Lu4S3Te3 in Pm was studied in r²SCAN (remark: doubtful: the cell and its end members may not have kept one structure), where its Lu2Te3–Lu2S3 mixing energy (P21/m endmembers as reference) equals 33.80 meV/atom. Within HSE06, wolframite-type nickel(II) molybdate (under biaxial strain of -3% in the (001) plane) (remark: not the ground state) is found to have a frequency of the lowest Γ-point optical mode (negative values denote imaginary frequencies) of 98.38 cm-1. Br4CsGeRb in I4mm (under biaxial strain of -2% in the (110) plane) was studied in PBEsol, where its frequency of the lowest Γ-point optical mode (negative values denote imaginary frequencies) equals 22.78 cm-1. AsPPdRb2 in P21/m was studied in r²SCAN, where its calculated bandgap equals 1.16 eV. Within LDA, 3R delafossite CuO2Y (under uniaxial strain of -2% in the [11-20] direction) is found to have an average volume per atom of 14.5 Å^3/atom. Within LDA, hollandite TiO2 in I4/m (remark: doubtful: it includes the strain energy of another functional's geometry) is found to have a formation energy of -3.32 eV per atom. In experiments on TiO2 (phase not stated), the formation enthalpy is -939.7 kJ/mol, or -3.246 eV/atom (298.15 K). Sr2Ca2Bi2S in I4/mmm was studied in PBEsol, where its C13 equals 13.43 GPa, its C33 equals 85.49 GPa, its C44 equals 18.11 GPa, its Poisson's ratio (Hill) equals 0.228, its longitudinal sound speed in the polycrystalline material equals 3.749 km/s and its aggregate shear-wave velocity V_S equals 2.225 km/s. Within PBEsol, HgPtS2 in P3m1 is found to have an electron effective mass of 0.29 mₑ. MgO3Zn2 in I-4m2 ((001) plane strained biaxially by +2%, remaining dimensions unchanged) was studied in rigid-ion Morse (force field), where its strain energy equals 8.094 meV/atom and its direction-averaged in-plane stress σ_ip (positive for tension) equals 5.236 GPa. BrCa4IP2 in P2/m was studied in LC-ωPBE, where its average volume per atom equals 28.4 Å^3/atom. Be2Cd2Se3S in Cm was studied in WC, where its electron effective mass equals 0.16 mₑ. Within HISS, B2BiFeO6 in R-3 (at the lattice parameters of YFeB2O6) is found to have a max. atomic spin moment m_s of 4.267 Bohr magnetons. Within r²SCAN, CN3Ru2Ta2 in Pmm2 is found to have a N(E) within ~0.2 eV of E_F of 0.456 states/eV per atom. Ca2S2Se2Sn in Pbam was studied in HISS, where its calculated bandgap equals 1.56 eV. CMoNTa in P31m was studied in HSEsol, where its N(E) within ~0.4 eV of E_F equals 0.126 states/eV per atom. Within optB86b-vdW, Hf2Si2TiZr in Fmm2 is found to have a formation energy of -0.71 eV per atom.